First-principles data

With PET-OMat-S (machine-learned potential), we obtain for HfIrSi2 (Pmn21, No. 31) (remark: without LO-TO splitting) a highest zone-center phonon frequency of 371 cm⁻¹.

With DFT-LDA, we obtain for V2CO (R-3m) (remark: without LO-TO splitting) a highest zone-center phonon frequency of 796 cm⁻¹.

With PET-OMat-S (machine-learned potential), we obtain for NbWMoC3 (Amm2, No. 38) (remark: without LO-TO splitting) a highest zone-center phonon frequency of 623 cm⁻¹.

With DFT (PBEsol), we obtain for PbSnSSe (R3m, No. 160) (remark: without LO-TO splitting) a highest zone-center phonon frequency of 185 cm⁻¹.